With r2SCAN, we obtain for YMnCo4 (P-6m2) a density of 7.37 g/cm³, an energy above competing phases of 26 meV/atom, a cohesive energy of 4.49 eV/atom and a states at Fermi level of 0.53 per eV per atom.
In experiments on NaBrO3 (P213), the density is 3.339 g/cm³ (cubic, X-ray density). Calculations on NaBrO3 (sodium bromate) (P2_13) with r²SCAN+rVV10 yield a density of 3.47 g/cm³ and a cohesive energy of 2.89 eV/atom.
Calculations on BaGa2Al2Se7 (Pmn2_1) with r2SCAN yield a density of 4.58 g/cm³, an energy above competing phases of 21 meV/atom and a cohesive energy of 3.88 eV/atom.
With r²SCAN+U, we obtain for Ca3YbVO5 (Cm) a density of 5.44 g/cm³ and an energy above competing phases of 81 meV/atom.
With r²SCAN+rVV10, we obtain for Sr3Bi2Br2 (P4/nmm) a density of 5.74 g/cm³, an energy above competing phases of 148 meV/atom, a cohesive energy of 3.46 eV/atom and a states at Fermi level of 0.26 per eV per atom.
With r²SCAN+rVV10, we obtain for CaBi2 (I4_1/amd) a density of 8.28 g/cm³, an energy above competing phases of 12 meV/atom, a cohesive energy of 3.05 eV/atom and a states at Fermi level of 0.29 per eV per atom.
Calculations on LiCu4Sn (F-43m) with r2SCAN yield a density of 7.61 g/cm³, an energy above competing phases of 38 meV/atom, a cohesive energy of 3.50 eV/atom and a states at Fermi level of 0.47 per eV per atom.
Calculations on Y2O(TeO3)2 (P4_2/ncm) with r2SCAN yield a density of 5.78 g/cm³, an energy above competing phases of 11 meV/atom and a cohesive energy of 5.40 eV/atom.
Calculations on TiSnO4 (Pnc2) with r2SCAN yield a density of 5.75 g/cm³, an energy above competing phases of 26 meV/atom and a cohesive energy of 5.79 eV/atom.
With r2SCAN, we obtain for RuAs (ruthenium arsenide) (P6_3/mmc) a density of 9.22 g/cm³, an energy above competing phases of 178 meV/atom, a cohesive energy of 4.74 eV/atom and a states at Fermi level of 0.63 per eV per atom.
In experiments on InSb (zincblende, F-43m), the density is 5.7751 g/cm³ (300 K) and the cohesive energy is 128 kcal/mol. With r²SCAN+rVV10, we obtain for wurtzite indium antimonide a density of 5.67 g/cm³, an energy above competing phases of 9 meV/atom and a cohesive energy of 2.91 eV/atom.
Calculations on KUS3 (P6_3/mmc) with r2SCAN yield a density of 4.13 g/cm³, an energy above competing phases of 44 meV/atom and a cohesive energy of 4.63 eV/atom.
With r2SCAN, we obtain for Sc2RhIr (Fm-3m) a density of 9.66 g/cm³, an energy above competing phases of -6 meV/atom, a cohesive energy of 6.27 eV/atom and a states at Fermi level of 0.27 per eV per atom.
Calculations on Mn3SbN (manganese antimony nitride) (P-4m2) with r2SCAN yield a density of 6.70 g/cm³, an energy above competing phases of 30 meV/atom, a cohesive energy of 3.76 eV/atom and a states at Fermi level of 0.15 per eV per atom.
Calculations on NaMgBr2Cl (Pnma) with r2SCAN yield a density of 3.29 g/cm³, an energy above competing phases of 44 meV/atom and a cohesive energy of 3.19 eV/atom.
Calculations on NaGe2As2 (R-3m) with r²SCAN+rVV10 yield a density of 4.87 g/cm³, an energy above competing phases of 52 meV/atom, a cohesive energy of 3.28 eV/atom and a states at Fermi level of 0.30 per eV per atom.